- gas-phase PtF$_{6}$···SiH$_{2}$Cl$_{2}$ adduct formed prior to ligand exchange to PtHF$_{5}$ and SiHCl$_{2}$F, triplet: r2SCAN-D4//ωB97X-D3(BJ) (remark: not checked against measurements; strong spin-orbit coupling is left out) enthalpy at 298 K relative to the separated reactants -20.6 kJ/mol
- the reaction Si2H6* → SiH3SiH2* + H* on Co/Si-terminated CoSi(100) precovered with 3.2 Me-amd per nm², 1.56 nm² cell, Me-amd: N,N'-dimethylacetamidinate: r2SCAN+rVV10//rev-vdW-DF2 (remark: the same calculation in rev-vdW-DF2 missed its lab check on clean surfaces' barriers; it may split as it lands; the layer has a lower arrangement that the search missed; the slab's lower magnetic state isn't used) activation barrier from the adsorbed reactant 0.12 eV
- SiO$_{2}$ on a Si(001) substrate (model #3), Si dangling bond (backed by three Si, a centre of the Pb family) near the interface, 0.9 Å into the Si from interface 1, total charge 0, reaction: Si-F → bare Si + F in a nearby bond: HISS (remark: one path at one site in one model; more than one step, with one saddle converged; a lower spin state wasn't relaxed; not checked against measurements) forward barrier 3.21 eV, reverse barrier 1.35 eV
- clean Cu(100), Cl atom (bonded to 4 Cu of the surface; one of 2 alike) of reacted Cl2 (split into 2 × Cl (on Cu)), coverage 0.99 per nm²: PBEsol ΔSCF on r2SCAN+rVV10 geometries (remark: not checked against measurements; other products may be lower) core-level Cl 2p3/2 binding-energy shift (relative to Cl bonded to Cl in gaseous Cl2, after adding the adsorbate-free surface's work function) -4.47 eV
- single Cu adatom on monolayer h-BN under 3% of biaxial tension: transition-state theory on HSE06//r2SCAN+rVV10 with r2SCAN+rVV10's prefactor (remark: the same calculation in r2SCAN+rVV10 missed its lab check on barriers) rate per path of hopping in the easiest direction (25 °C) 7.5e+10 s⁻¹
- the reaction WO2(C2H5)Cl* + H* → WO2Cl* + C2H6* on W(110): optB88-vdW//rev-vdW-DF2 (remark: this method puts whole depositions too far uphill) reaction energy (each species adsorbed separately) 0.25 eV
- TiN(111) with a complete NH monolayer at the would-be N positions, Ti atom (in I3Ti; bonded to 3 I, and to 3 N of the surface) of the adsorbed product of the step N-H* + TiI4 → N-TiI3* + HI, coverage 1.08 per nm²: r2SCAN ΔSCF on r2SCAN+rVV10 geometries (remark: its lab check passed, but had no case like this; an idealized termination; the product may have lower forms; less sure for a transition metal in a compound) core-level Ti 2p3/2 binding-energy shift (relative to the substrate's own line) 0.75 eV, initial-state part of the Ti 2p3/2 shift (relative to the substrate's own line) 0.72 eV, final-state (screening) part of the Ti 2p3/2 shift (relative to the substrate's own line) 0.03 eV
- amorphous In-Ga-Zn-O (In:Ga:Zn = 4:2:3), In atom (bonded to 5 O; 3.48 Å from the defect) at an O vacancy (charge +2; the missing O was bonded to 4 In; nearest metals In at 2.3 Å, In at 2.5 Å, In at 2.6 Å, Zn at 3.2 Å and In at 3.4 Å): DFT (r2SCAN) (remark: not checked against measurements; a learned potential made the glass; without the cell's charged background, about 0.2 eV higher per unit of positive charge; with the core hole its sign may differ) initial-state In 1s binding-energy shift (relative to its element's mean in the defect-free film) 0.41 eV, initial-state In 1s binding-energy shift (relative to the same atom without the defect) 0.23 eV